DFT results

## NbRu₂Al (Fm3̄m, no. 225), point defect Sn_Al, 1/8 substitution
GGA-PBEsol results
substitution energy: 1.35 eV

## Sc₃CoIn (P6₃/mmc, no. 194), (101̄0)-oriented surface, 5.9 Å thick film
PBEsol+DMFT results
theoretical E_gap: 0.00 eV

## Sc₂Te₃ (C2/m, no. 12), (010)-oriented surface, 18.2 Å thick film
HSE06 hybrid DFT results
valence band maximum below the vacuum level: 5.20 eV

## Pt₃Au (C2/m, no. 12), point defect Cd_Au, 1/9 substitution
GGA-PBEsol results
N(E) within ~0.4 eV of EF: 1.128 states/eV per atom

## Sr₂LaInTe₄ (P2/m, no. 10), neutral point defect V_Sr (site 2 of 2), vs. pure elements, 32 atoms/cell
PET-OMat-S+D3(BJ) (machine-learned potential) results
formation energy E_f: 3.79 eV

## Ir₅In₂Sn₅ (I4mm, no. 107), point defect Pb_In, 1/6 substitution
r2SCAN meta-GGA results
remark: doubtful: the average over energy may be far from the value at the Fermi level itself, and can even change the other way
N(E) within ~0.4 eV of EF: 0.390 states/eV per atom

## PtAu₃ (P6̄m2, no. 187), point defect Co_Pt, 1/9 substitution
GGA-PBEsol results
remark: doubtful
N(E) within ~0.4 eV of EF: 0.481 states/eV per atom

## V₃B₃C (Cmcm, no. 63), (001)-oriented surface, 5.9 Å thick film
GGA-PBEsol results
surface energy γ: 3.87 J m⁻²